Computed values

Compound	Space group	System	Functional	Remark	Result
Rb3NiO2	-	(100) film, about 9 Å thick, with K for the outermost Rb	PBEsol	-	average distance from each atom to its closest neighbor 2.160 Å; vertical distance between the top and bottom atoms 7.205 Å; dNN between a substituted site and the rest of the film 2.414 Å
Ga₃B₁₅P₁₆O₂	P3, #143	pair in the far arrangement	BEEF-vdW	doubtful: it includes the strain energy of another functional's geometry	defect pairing energy (negative when pairing is favourable) -2.242 eV